Calculations on ordered Sn₀.₁₂₅Si₀.₈₇₅ in R3m with r2SCAN yield a D_calc of 3.003 g cm⁻³, an average nearest-neighbor distance of 2.378 Å, a lattice parameter along the a axis of 3.944 Å, a lattice parameter c of 38.81 Å and an average distance from the Sn site to its 4 nearest neighbors of 2.524 Å.
Calculations on Mg4STe3 in R3m with r2SCAN yield a D_calc of 3.453 g cm⁻³, an average nearest-neighbor distance of 2.661 Å, a lattice parameter along the a axis of 4.423 Å, a lattice parameter c of 43.61 Å and an average distance from the Mg site to its 4 nearest neighbors of 2.719 Å.
Calculations on In1 La1 N1 in P4/nmm with r2SCAN yield a D_calc of 5.560 g cm⁻³, an average nearest-neighbor distance of 2.628 Å, a lattice parameter along the a axis of 4.242 Å, a lattice parameter c of 8.886 Å and an average distance from the N site to its 4 nearest neighbors of 2.375 Å.
Calculations on Al2 Mg2 S2 Se3 in P3̄m1 with HSE06+D3 yield a D_calc of 3.389 g cm⁻³, an average nearest-neighbor distance of 2.371 Å, a lattice parameter along the a axis of 3.803 Å, a lattice parameter c of 15.79 Å and an average distance from the Al site to its 4 nearest neighbors of 2.374 Å.